According to a mean-field microkinetic model on RPBE//rev-vdW-DF2 (worse than guessing on published processes), thermal ALD of CoSi2 on Si-terminated CoSi2(111) from CoCp(CO)2, then SiH2I2 (doses: 10 Pa for 2 s then 100 Pa for 10 s, with 5 s purges) (remark: this model missed its lab check; growth from the precursor alone may be false; the model has no sink for the precursor's carbon, so any that stays limits growth; some by-products' volatility is assumed; no growth of CoSi2; that may be false, as this functional puts deposition too far uphill) has a net growth per cycle (GPC) of Co at 100 °C of 0.00 atoms/nm², a net growth per cycle (GPC) of Si at 100 °C of 0.00 atoms/nm², a net growth per cycle (GPC) of Co at 200 °C of 0.00 atoms/nm², a net growth per cycle (GPC) of Si at 200 °C of 0.00 atoms/nm², a net growth per cycle (GPC) of Co at 300 °C of 0.00 atoms/nm² and a net growth per cycle (GPC) of Si at 300 °C of 0.00 atoms/nm².